First-principles data

| compound | case | theory | remark | molecular desorption activation energy from the local Arrhenius slope at 250 °C [eV] | base-10 logarithm of the Arrhenius A factor for non-dissociative desorption in s⁻¹ at 250 °C | log10 of the rate constant for non-dissociative desorption in s⁻¹ at 150 °C | log10 of the rate constant for non-dissociative desorption in s⁻¹ at 250 °C | log10 of the rate constant for non-dissociative desorption in s⁻¹ at 350 °C | log10 of the rate constant for non-dissociative desorption in s⁻¹ at 450 °C |
|---|---|---|---|---|---|---|---|---|---|
| Cu2O(100) with 5.6 bridging OH per nm² (a model of copper's native oxide) | isopropoxodimethylaluminium adsorbed, 1.43 nm² cell | transition-state theory on r2SCAN+rVV10 | not checked against measurements; includes a rearrangement of the surface | 1.81 | 20.0 | -1.5 | 2.6 | 5.4 | 7.4 |